Calculated properties

We ran r2SCAN meta-GGA on a (211) slab of Al3ZnCo4 (Im-3m, no. 229) (no spin) and found that its surface energy is 2.85 J/m2.
When silver indium telluride (I-42d, no. 122) is calculated with HSE06 hybrid DFT, the calculated least direct gap is 0.99 eV and the calculated band gap with spin-orbit coupling is 0.76 eV. Experiment gives AgInTe2 (I-42d) a smallest direct gap of 1.12 eV (300 K, absorption) and a band gap of 0.95 eV (chalcopyrite).